| formula | space group | case | method | remark | mean electron effective mass [electron masses] |
|---|---|---|---|---|---|
| BeHg3S4 | P-43m | +2.4% biaxial strain in the (001) plane | hybrid DFT (HSE06) | - | 0.14 |
| Se | #15 | - | r²SCAN+D3(BJ) | - | 0.78 |
| Ba2LaSbO6 | Fm-3m | on the lattice of Ba2DySbO6 | hybrid DFT (HSE06) | - | 0.52 |
| RhTeBr | #156 | - | rev-vdW-DF2 | - | 0.75 |
| Ag2SnTiTe4 | Fmm2 | - | hybrid DFT (HSE06) | - | 1.10 |
| ordered Hf0.5Ti0.5O2 | #113 | under biaxial strain of -0.5% in the (001) plane | DFT-PBEsol | doubtful | 4.18 |
| BaRhO6I | #149 | - | DFT-PBEsol | doubtful: two programs disagree under PBEsol | 1.50 |
| CO2 | P42/mnm | at 1.5 GPa | DFT (LDA) | - | 1.20 |
| C28H30O2S2 | #2 | - | vdW-DF2 | - | 1.87 |
| SnO | Pmn21 | +2.25% shear strain between [100] and [001] | r²SCAN+D3(BJ) | - | 0.35 |
| Li4H16PN3C4O12 | P1 | - | r²SCAN+rVV10 | - | 0.72 |
| Si3C4 | #12 | strained +3% in shear between [100] and [010] | hybrid DFT (HSE06) | - | 0.37 |